Computed values

Within r²SCAN, Ti₃VN₄ in #221 (at 600 K) (remark: metallic, and in good metals electrons carry most of the heat; the lattice part leaves out scattering by electrons, so may be too high) is found to have a κ_lat of 21 W/m-K, a k_L (no isotope scattering) of 21 W/m-K, a phonon thermal conductivity for a grain size of 100 nm of 11 W/m-K, a lattice thermal diffusivity (D_lat) of 5.1 mm²/s, a volumetric heat capacity at constant volume of 4.06 MJ/(m³ K) and a heat-capacity-weighted mean anharmonic linewidth relative to frequency (%) of 2.8.
μ-Nb₆Co₇ (at 600 K) was studied in r²SCAN (remark: metallic, and in good metals electrons carry most of the heat; the lattice part leaves out scattering by electrons, so may be too high), where its lattice thermal conductivity along the a axis equals 5.6 W/m-K, its κ_L,b equals 5.6 W/m-K and its lattice part of the thermal conductivity along c equals 4.5 W/m-K.
Within r²SCAN+rVV10, AgBSe2 in P-1 (at 300 K) is found to have a κ_lat of 0.74 W/m-K, a k_L (no isotope scattering) of 0.75 W/m-K, a phonon thermal conductivity for a grain size of 100 nm of 0.59 W/m-K, a lattice thermal diffusivity (D_lat) of 0.50 mm²/s, a volumetric heat capacity at constant volume of 1.48 MJ/(m³ K) and a heat-capacity-weighted mean anharmonic linewidth relative to frequency (%) of 6.0.
Within r²SCAN, HoOCl in #129 (at 300 K) is found to have a lattice thermal conductivity along the a axis of 7.1 W/m-K, a κ_L,b of 7.1 W/m-K and a lattice part of the thermal conductivity along c of 1.4 W/m-K.
SrMgSe2 in R-3m (at 600 K) was studied in r²SCAN+rVV10, where its κ_lat equals 1.9 W/m-K, its k_L (no isotope scattering) equals 1.9 W/m-K, its phonon thermal conductivity for a grain size of 100 nm equals 1.6 W/m-K, its lattice thermal diffusivity (D_lat) equals 1.1 mm²/s, its volumetric heat capacity at constant volume equals 1.64 MJ/(m³ K) and its heat-capacity-weighted mean anharmonic linewidth relative to frequency (%) equals 6.8.
Sr₃P₆O₆N₈ in #147 (at 600 K) was studied in r²SCAN, where its κ_lat equals 2.0 W/m-K, its k_L (no isotope scattering) equals 2.0 W/m-K, its phonon thermal conductivity for a grain size of 100 nm equals 1.8 W/m-K, its lattice thermal diffusivity (D_lat) equals 0.71 mm²/s, its volumetric heat capacity at constant volume equals 2.88 MJ/(m³ K) and its heat-capacity-weighted mean anharmonic linewidth relative to frequency (%) equals 3.2.
Within r²SCAN, GaRhF₆ in #148 (at 300 K) is found to have a κ_lat of 17 W/m-K, a k_L (no isotope scattering) of 17 W/m-K, a phonon thermal conductivity for a grain size of 100 nm of 11 W/m-K, a lattice thermal diffusivity (D_lat) of 6.1 mm²/s, a volumetric heat capacity at constant volume of 2.86 MJ/(m³ K) and a heat-capacity-weighted mean anharmonic linewidth relative to frequency (%) of 1.7.
Within r²SCAN, Ca₂GaSbO₆ in #14 (at 600 K) is found to have a κ_lat of 3.6 W/m-K, a k_L (no isotope scattering) of 3.6 W/m-K, a phonon thermal conductivity for a grain size of 100 nm of 3.1 W/m-K, a lattice thermal diffusivity (D_lat) of 1.1 mm²/s, a volumetric heat capacity at constant volume of 3.37 MJ/(m³ K) and a heat-capacity-weighted mean anharmonic linewidth relative to frequency (%) of 4.6.
Cu₄SiP₈ in #88 (at 300 K) was studied in r²SCAN, where its lattice thermal conductivity along the a axis equals 0.91 W/m-K, its κ_L,b equals 0.91 W/m-K and its lattice part of the thermal conductivity along c equals 1.6 W/m-K.
In₂SnO₅ in #63 (at 300 K) was studied in r²SCAN, where its κ_lat equals 8.4 W/m-K, its k_L (no isotope scattering) equals 8.4 W/m-K, its phonon thermal conductivity for a grain size of 100 nm equals 5.3 W/m-K, its lattice thermal diffusivity (D_lat) equals 3.7 mm²/s, its volumetric heat capacity at constant volume equals 2.29 MJ/(m³ K) and its heat-capacity-weighted mean anharmonic linewidth relative to frequency (%) equals 2.6.
Ag₆TeO₆ in #148 (at 300 K) was studied in r²SCAN, where its κ_lat equals 1.2 W/m-K, its k_L (no isotope scattering) equals 1.2 W/m-K, its phonon thermal conductivity for a grain size of 100 nm equals 1.1 W/m-K, its lattice thermal diffusivity (D_lat) equals 0.48 mm²/s, its volumetric heat capacity at constant volume equals 2.46 MJ/(m³ K) and its heat-capacity-weighted mean anharmonic linewidth relative to frequency (%) equals 7.0.
Mn5Si3-type Y₅Si₃ (at 600 K) was studied in r²SCAN (remark: metallic, and in good metals electrons carry most of the heat; by r2SCAN, their part is 5.5 W/(m K) at 300 K; the lattice part leaves out scattering by electrons, so may be too high), where its κ_lat equals 1.9 W/m-K, its k_L (no isotope scattering) equals 1.9 W/m-K, its phonon thermal conductivity for a grain size of 100 nm equals 1.4 W/m-K, its lattice thermal diffusivity (D_lat) equals 1.2 mm²/s, its volumetric heat capacity at constant volume equals 1.65 MJ/(m³ K) and its heat-capacity-weighted mean anharmonic linewidth relative to frequency (%) equals 3.6.